DFT results

[PBEsol] Zn2Cd4Se3Te3 in Cm, no. 8: formation enthalpy = -0.47 eV/atom
[PBEsol] tetragonal molybdenum monoboride, (110) slab, film thickness 6.6 Å: surface energy per unit area = 3.00 J m-2
[rev-vdW-DF2] Janus SnSSe in P3m1, no. 156: V/N = 24.6 A^3/atom
[SevenNet-l3i5 (machine-learned potential)] In4P3As in P1, Cd substituting for In (site 1 of 4), 1 in 16: ΔE_sub = 0.21 eV
[HSE06@PBE] GeSiC2 in I-42d, no. 122, (110) slab, H-terminated 11.1 Å slab: electron affinity (EA) = 2.42 eV
[PBE0@PBE] In2AlGaP4 in Cm, no. 8, (010) slab, film thickness 10.1 Å: calculated band-gap energy = 2.43 eV [experiment: bulk Al0.25Ga0.25In0.5P (alloy, F-43m): band gap = 2.25 eV (disordered alloy, at direct-indirect crossover composition)]
[PBE+D3] Ge2S3Se, 2D form (remark: doubtful): electron affinity (EA) = 5.82 eV
[r2SCAN] Al2BAs3 in P3m1, Si substituting for B (site 2 of 2), 1 in 6: length of lattice vector a = 3.841 angstrom, c-axis lattice parameter = 19.09 angstrom, avg. dopant–NN distance (4 neighbors) = 2.530 angstrom, atomic volume change ΔΩ/Ω0 = 2.291 %